surface reaction CHCHCHCCH(a) → CHCHCH(a) + CHC(a) over Si-terminated IrSi(011) (axes b < a < c) by optB88-vdW//rev-vdW-DF2 (remark: not checked against measurements) → energy of reaction with all species adsorbed separately 0.49 eV
surface reaction SiH2I_ads → SiHI_ads + H_ads on tetragonal MoSi2(110) terminated by both Mo and Si atoms by RPBE//rev-vdW-DF2 (remark: not checked against measurements) → energy of reaction with all species adsorbed separately 0.29 eV
a-SiC:H with 42 at.% H (modeled as Si40C44H60), reaction Si-Si + NH3 → Si-NH2 + H-Si of one molecule with one Si-Si bond, attack on one representative Si center with 1 H, 1 C and 2 Si neighbors, breaking its 2.33 Å bond to Si with 3 C and 1 Si neighbors at 99°, 103° and 114° to that bond by rev-vdW-DF2 on r²SCAN+rVV10 geometries (remark: the same calculation in r2SCAN+rVV10 missed its lab check on reaction energies; the glass is a bond-switching model; other bonds change too) → reaction energy ΔE referenced to the isolated molecule and the bare glass, negative if favorable 1.60 eV
reaction CoO(iPr-amd)* → Co(iPr-amd)* + O* on Co(0001), iPr-amd: N,N'-diisopropylacetamidinate by optB88-vdW//rev-vdW-DF2 (remark: this method puts whole depositions too far uphill) → energy of reaction with all species adsorbed separately 0.25 eV
RuH2(PF3)2(ads) → RuH(PF3)2(ads) + H(ads) on the Ru(0001) surface by RPBE//rev-vdW-DF2 (remark: this method puts whole depositions too far uphill; a ligand is bound by another atom than usual; a bond is so stretched that an adsorbate may be little more than its pieces) → energy of reaction with all species adsorbed separately -0.06 eV
Si(001)-(2×1)-H surface with the in-plane lattice strained −3.0% from its unstrained value, reaction BH3(g) + H* → BH2* + H2(g) (exchange with a surface group; the two bonds swap partners) at a surface Si atom, cell cross-section 2.22 nm² parallel to the surface by rev-vdW-DF2//r²SCAN+rVV10 (remark: not checked against measurements; other bonds change too) → overall reaction energy, from separated reactants to separated products -0.23 eV
Cu(111) (clean surface), reaction HfCp(NMe2)3 → C11H22HfN3* + H* (by C-H scission; HfCp(NMe2)3 = (cyclopentadienyl)tris(dimethylamido)hafnium) at a full inhibitor layer of pyridine (bound by pyridine → C5H4N* + ½ H2; 4.7 per nm²), cell footprint 1.48 nm² by r²SCAN+rVV10 (remark: not checked against measurements; a product has no bond to the surface, and might desorb; the inhibitors move aside, over an unknown barrier) → energy change of reaction from isolated reactants to adsorbed products 0.71 eV
surface reaction CCH2CH2C(ads) + O(ads) → CCH2CHC(ads) + OH(ads) on Ir(211) by RPBE//rev-vdW-DF2 (remark: not checked against measurements) → energy of reaction with all species adsorbed separately 0.24 eV